Computed values

Formula, Symmetry, Functional, Result, measured
CaSO₄ (anhydrous calcium sulfate), P6₂22, DFT-r2SCAN, bulk modulus B 66 GPa, "CaSO4 (anhydrite, Cmcm): bulk modulus = 56 GPa"
TaO₂F (tantalum dioxide fluoride), Pnma, r²SCAN+rVV10, heat of formation -3.21 eV/atom, -
Mn₂CoH₄Cl, I4mm, r²SCAN+rVV10, calculated density 3.37 g/cm^3; energy of cohesion 3.03 eV/atom, -
Rb₂PtH₆, Fm-3m, DFT-HSE06, theoretical E_gap 5.08 eV, -
Na₂CuFe₃O₈, Pm, DFT-r2SCAN, calculated density 4.22 g/cm^3; E_compound − E_competing phases 43 meV/atom; energy of cohesion 4.48 eV/atom, -
Rb2Eu2OTe2, I4/mmm, r²SCAN+U, energy of the trivalent state relative to the divalent state 1.41 eV per ion; volume contraction on going from the divalent to the trivalent state 5.5 %, -
LaUOF₅, P-6m2, DFT-r2SCAN, magnetic moment per atom 0.00 μ_B/atom, -
ZrRh3B, Pm-3m, DFT-r2SCAN, heat of formation -0.80 eV/atom, -
NaFe(CN)3, R-3m, DFT-PBE, magnetic moment per atom 0.00 μ_B/atom, -
novgorodovaite (Ca₂(C₂O₄)Cl₂·2H₂O), -, r²SCAN+rVV10, theoretical E_gap 4.08 eV, -
PbFCl-type strontium fluoride iodide, -, PBE0, magnetic moment per atom 0.00 μ_B/atom, -
Zn(OH)₂ (zinc dihydroxide), Cmc2₁, DFT-r2SCAN, magnetic moment per atom 0.00 μ_B/atom, -
CaNiV₂O₅, C222₁, r²SCAN+U, "lowest energy among non-FM spin configurations, referenced to FM -4 meV per magnetic atom", -
NaLiAl₂Se₄, Amm2, HSEsol, heat of formation -1.17 eV/atom, -
U₂Co₂Sn, Pbam, DFT-r2SCAN, magnetic moment per atom 0.66 μ_B/atom, -
Be₂(SO₄)F₂, Fdd2, DFT-r2SCAN, volume 11.8 A^3/atom, -